formula  system  functional  remark  energy of formation from the perovskites, 0.125 BaTiO3 + 0.875 BaSnO3 [meV per formula unit]
perovskite cell of 8 BaTiO3 units with 7 of its titanium atoms replaced by tin  single quasirandom atomic arrangement, relaxed to σij = 0  DFT-LDA  not checked against measurements  -3.6